Simulation summary

optB88-vdW gives Sn2Se3 (tin sesquiselenide) in P-3m1, #164 (remark: without LO-TO splitting) a top zone-centre optical mode of 191 cm⁻¹.
r2SCAN predicts that CsKMg2Sb2 in P4mm has a compression modulus of 19 GPa.
r2SCAN gives a Cl atom occupying a C lattice site (ClC) (site 3 of 3) in tantalum niobium carbide (Ta4Nb2C5) in C2/m, #12 (6.67% Cl doping) a unit cell dimension a of 5.512 Å, a unit-cell parameter b of 9.550 Å, a unit-cell edge length c of 5.491 Å, a mean dopant-site bond length (CN = 6) of 2.478 Å and a change in average atomic volume of 2.843 %.
SevenNet-0 (machine-learned potential) gives Ba2Pt2Al in R-3m a formation energy per atom of -0.95 eV atom⁻¹.
PBEsol predicts that molybdenum aluminum antimonide (MoAlSb) in I4mm, #107 has an elastic stiffness constant C33 of 311.1 GPa, an elastic stiffness constant C44 of 139.0 GPa, a ν (Hill average) of 0.188, a longitudinal wave speed cL in a polycrystal of 6.323 km/s, a vt (polycrystal) of 3.920 km/s and a Debye temperature from elastic constants of 501.8 K.
r2SCAN predicts that Ga4AlNP4 in P1, #1 has a formation energy per atom of -0.55 eV atom⁻¹.
PBEsol predicts that a neutral Al-on-Pt antisite defect (AlPt) in intermetallic Pt2CuAl6 in Immm, #71 (36-atom simulation cell) has a density of states within about 0.4 eV of the Fermi energy of 0.360 states/eV per atom.
HSE06 predicts that neutral He at an interstitial site (He_{i}) in intermetallic Zn3Ga3Al in R-3, #148 (28-atom simulation cell) has a density of states within about 0.4 eV of the Fermi energy of 0.242 states/eV per atom.
r2SCAN+D3(BJ) predicts that a neutral Al vacancy (site 4 of 7) in Al7P2As3Sb2 in R3m (56-atom cell, from the pure elements) (remark: doubtful: it includes the strain energy of another functional's geometry) has an E_form of 4.22 eV.
HSE06 gives intermetallic K2Pt(110) surface in Fm-3m, #225 (10.6 Å slab) an avg. NN distance rNN of 3.232 Å, an extent of the slab's atomic coordinates along the surface normal of 8.018 Å and a minimum distance between any two atoms of 3.216 Å.
HSE06 predicts that intermetallic LuZnSn2(100) surface in P4/nmm, #129 (6.4 Å slab) (remark: doubtful: it includes the strain energy of another functional's geometry) has an E_surf of 1.00 J m-2.
TM predicts that the (100) facet of calcium iridium nickel phosphide (CaIrNiP2) in I-4m2, #119 (5.9 Å slab) has an E_vac − EF of 3.97 eV.
vdW-DF2 gives intermetallic Ir7Rh2(11-20) surface in P-31m, #162 (9.4 Å slab) an E_vac − EF of 5.18 eV.
HSE06 gives zirconium zinc oxide (Zr8ZnO9) in R3, #146 (well-separated dopants) (remark: doubtful: it includes the strain energy of another functional's geometry) a pair association energy (negative favors association) of 0.310 eV.
r2SCAN predicts that a thin (100)-oriented layer of strontium platinum zinc germanide (SrPt2ZnGe) (thickness ≈ 9 Å, indices referred to the ordered cell, Ni substituted for the outermost Pt) (remark: doubtful) has a density of states within about 0.2 eV of the Fermi energy of 0.469 states/eV per atom.
LDA predicts that neutral H at an interstitial site (H_{i}) in intermetallic PdAu3 in Pmm2, #25 (32-atom simulation cell) has a density of states within about 0.4 eV of the Fermi energy of 0.344 states/eV per atom.
PBEsol predicts that a neutral Fe-site vacancy (VFe) in clinopyroxene FeNaGe2O6 (40-atom simulation cell) (remark: not the ground state) has a net spin magnetization integrated over the cell of 12 μB and a maximum spin magnetic moment on a single atom of 3.633 μB.
TM predicts that Sb5Se8 in F-43m (remark: doubtful: it includes the strain energy of another functional's geometry) has a formation energy per atom of -0.17 eV atom⁻¹.
PBEsol predicts that monoclinic Cu2SiS3(010) surface in Cc, #9 (16.6 Å slab) has an E_surf of 0.49 J m-2.
PBEsol+D3(BJ) gives L12 TaRh3 in Pm-3m a density of states within about 0.4 eV of the Fermi energy of 0.571 states/eV per atom.
r2SCAN gives AlB5N6 in P3m1, #156 a unit cell dimension a of 2.645 Å and a unit-cell edge length c of 13.14 Å.
HSE06 predicts that the (110) facet of hafnium zirconium iridium nitride (Hf2ZrIrN) in Cmcm, #63 (12.4 Å slab) (remark: doubtful: it includes the strain energy of another functional's geometry) has an E_surf of 2.26 J m-2.
r2SCAN predicts that a neutral P vacancy in NaBeP in P63/mmc (54-atom cell, from the pure elements) has an E_form of 5.09 eV.
MACE-MPA-0 (machine-learned potential) gives intermetallic Ta5Nb2Co6 in R-3m, #166 a compression modulus of 236 GPa.